First-principles data

formula	symmetry	case	theory	remark	result
orthorhombic MoTi3Si2	No. 42	-1% uniaxial strain along [010]	PBEsol	-	min. optical phonon freq. at Γ (imag. as negative) 162.8 cm^-1
trigonal ZnCoHf2Ge2	No. 156	-	PBEsol	-	min. optical phonon freq. at Γ (imag. as negative) 116.5 cm^-1; phonon-limited basal-plane resistivity at room temperature 93.28 uOhm cm; phonon-limited resistivity along the c axis at room temperature 145.9 uOhm cm; λ 0.601; electronic mean free path at room temperature 1.936 nm
Ga3AlBP5	R3m	-0.75% uniaxial strain along [11-20]	HSE06	-	min. optical phonon freq. at Γ (imag. as negative) 64.67 cm^-1
monoclinic Mo2TiNbSi4	No. 6	-	PET-MAD-S 1.6 (machine-learned potential)	doubtful: it relaxed to a cell whose proportions differ from the given one's by over 8%	min. optical phonon freq. at Γ (imag. as negative) 174.4 cm^-1
orthorhombic SrRa3Se4	No. 65	on the lattice of Ra3SrS4	PBEsol	-	min. optical phonon freq. at Γ (imag. as negative) 36.49 cm^-1; orientationally averaged electronic relative permittivity εr,∞ 5.709; zero-frequency electronic refractive index (directional average) 2.389
monoclinic BiBr3	No. 12	-	r2SCAN+rVV10	-	min. optical phonon freq. at Γ (imag. as negative) 35.59 cm^-1
orthorhombic AlNi2Y2	No. 71	-	r²SCAN	-	min. optical phonon freq. at Γ (imag. as negative) 122.3 cm^-1
monoclinic HgZnPt2Hf2	No. 12	-	r²SCAN	-	min. optical phonon freq. at Γ (imag. as negative) 53.85 cm^-1